First-principles data

Within GGA-PBEsol, the band of the free O-H stretch of weakly hydrogen-bonded OH2 bonded to Y (one mode per cell) at the reacting site after the step Y-O-H* + HfCl4 → Y-O-HfCl3* + HCl (earlier: YCp3 binds at O-H and loses Cp as CpH, then H2O replaces the grafted group's Cp with OH, releasing CpH (twice)) on hydroxylated (101) face of α-cristobalite SiO2 with 4.9 OH nm⁻² present as single silanols (1.6 nm² cell) (remark: not checked against measurements; another conformer than in r2SCAN+rVV10; one OH had gained or lost an atom beforehand, which the equation doesn't show; the product may have lower forms) is found to have an infrared intensity (per cell, field normal to the surface) of 62 km/mol.